{"formula": "Sr3Ca3TiS8", "sg": "R-3m", "xc": "r2SCAN+rVV10 shifted to the HSE06 gap", "static index of refraction (electronic only)": 2.24, "ion-clamped dielectric constant": 5.02, "n(589 nm)": 2.43, "birefringence Δn at long wavelengths": 0.002, "birefringence (λ = 589 nm)": 0.001, "threshold energy for direct absorption of 1 per micrometer [eV]": 2.59}
{"formula": "monoclinic KAgS₂", "sg": "C2/c, No. 15", "xc": "r2SCAN+rVV10 shifted to the HSE06 gap", "static index of refraction (electronic only)": 2.16, "ion-clamped dielectric constant": 4.67, "n(589 nm)": 2.32, "birefringence Δn at long wavelengths": 0.445, "birefringence (λ = 589 nm)": 0.569, "threshold energy for direct absorption of 1 per micrometer [eV]": 2.48}
{"formula": "Li4Ge3SiO10", "sg": "P1", "xc": "r2SCAN shifted to the HSE06 gap", "static index of refraction (electronic only)": 1.60, "ion-clamped dielectric constant": 2.56, "n(589 nm)": 1.62, "birefringence Δn at long wavelengths": 0.008, "birefringence (λ = 589 nm)": 0.008, "Abbe number (ν_d)": 56}
{"formula": "C15H13FO2", "sg": "P-1", "xc": "r2SCAN+rVV10 shifted to the HSE06 gap", "static index of refraction (electronic only)": 1.77, "ion-clamped dielectric constant": 3.14, "n(589 nm)": 1.81, "birefringence Δn at long wavelengths": 0.293, "birefringence (λ = 589 nm)": 0.324, "Abbe number (ν_d)": 24}
{"formula": "triclinic V₄O₇F₅", "sg": "P1, No. 1", "xc": "r2SCAN+U shifted to the HSE06 gap", "static index of refraction (electronic only)": 2.14, "ion-clamped dielectric constant": 4.57, "n(589 nm)": 2.28, "birefringence Δn at long wavelengths": 0.167, "birefringence (λ = 589 nm)": 0.262, "threshold energy for direct absorption of 1 per micrometer [eV]": 2.54}
{"formula": "trigonal KNaRuBr₆", "sg": "P312, No. 149", "xc": "r2SCAN+rVV10 shifted to the HSE06 gap", "static index of refraction (electronic only)": 2.02, "ion-clamped dielectric constant": 4.10, "n(589 nm)": 2.32, "birefringence Δn at long wavelengths": 0.028, "birefringence (λ = 589 nm)": 0.091, "threshold energy for direct absorption of 1 per micrometer [eV]": 1.67}
{"formula": "AgZnF5", "sg": "P-1", "xc": "r2SCAN shifted to the HSE06 gap", "static index of refraction (electronic only)": 1.86, "ion-clamped dielectric constant": 3.45, "n(589 nm)": 2.11, "birefringence Δn at long wavelengths": 0.578, "birefringence (λ = 589 nm)": 0.835, "threshold energy for direct absorption of 1 per micrometer [eV]": 2.23}
{"formula": "monoclinic CuHgPu₂O₈", "sg": "Pm, No. 6", "xc": "r2SCAN shifted to the HSE06 gap", "static index of refraction (electronic only)": 2.49, "ion-clamped dielectric constant": 6.19, "n(589 nm)": 2.84, "birefringence Δn at long wavelengths": 0.379, "birefringence (λ = 589 nm)": 0.790, "threshold energy for direct absorption of 1 per micrometer [eV]": 2.41}
{"formula": "Ca2Ag3AsO6", "sg": "C2/m", "xc": "r2SCAN shifted to the HSE06 gap", "static index of refraction (electronic only)": 2.13, "ion-clamped dielectric constant": 4.54, "n(589 nm)": 2.23, "birefringence Δn at long wavelengths": 0.038, "birefringence (λ = 589 nm)": 0.071, "threshold energy for direct absorption of 1 per micrometer [eV]": 3.06}
{"formula": "monoclinic C₅H₅CuIN₃O", "sg": "C2/c, No. 15", "xc": "r2SCAN+rVV10 shifted to the HSE06 gap", "static index of refraction (electronic only)": 1.98, "ion-clamped dielectric constant": 3.91, "n(589 nm)": 2.11, "birefringence Δn at long wavelengths": 0.257, "birefringence (λ = 589 nm)": 0.467, "threshold energy for direct absorption of 1 per micrometer [eV]": 1.60}
{"formula": "monoclinic Cr₂P₃TeO₁₂", "sg": "Cc, No. 9", "xc": "r2SCAN+U shifted to the HSE06 gap", "static index of refraction (electronic only)": 1.92, "ion-clamped dielectric constant": 3.69, "n(589 nm)": 2.00, "birefringence Δn at long wavelengths": 0.208, "birefringence (λ = 589 nm)": 0.246, "threshold energy for direct absorption of 1 per micrometer [eV]": 2.41}
{"formula": "monoclinic BaAs₂Se₄", "sg": "Cc, No. 9", "xc": "r2SCAN+rVV10 shifted to the HSE06 gap", "static index of refraction (electronic only)": 2.94, "ion-clamped dielectric constant": 8.65, "n(589 nm)": 3.75, "birefringence Δn at long wavelengths": 0.122, "birefringence (λ = 589 nm)": 0.531, "threshold energy for direct absorption of 1 per micrometer [eV]": 2.07}